| Compound | System | Method | Remark | Result |
|---|---|---|---|---|
| OH-terminated a-MoO₃ (4.1 OH/nm²) as a model for molybdenum native oxide | reaction MoOF4 → MoOF3* + F*, lateral cell area 1.46 nm², under 10 Pa of gas | transition-state theory on optB88-vdW//r2SCAN+rVV10 | r2SCAN+rVV10 missed its lab check on sticking probabilities; from a constrained structure, not a true saddle; one patch of a glass that a learned potential made; the product can fall back, so it assumes a further step that takes 1 s; with estimated vibrations | lg(r_net / s⁻¹) per site, competing pathways excluded, T = 150 °C -5.2; lg(r_net / s⁻¹) per site, competing pathways excluded, T = 250 °C -6.7; lg(r_net / s⁻¹) per site, competing pathways excluded, T = 350 °C -7.7; lg(r_net / s⁻¹) per site, competing pathways excluded, T = 450 °C -8.4 |
| aqueous-phase transformation of the distorted octahedral complex [TiF(OH)₃(H₂O)₂] into the trigonal bipyramidal complex [TiF(OH)₃(H₂O)] (both singlets) | balancing H2O in the liquid state | r2SCAN-D4/SMD//B3LYP-D4 with no outer waters | not checked against measurements | standard Gibbs free energy change at 25 °C -3.2 kJ/mol |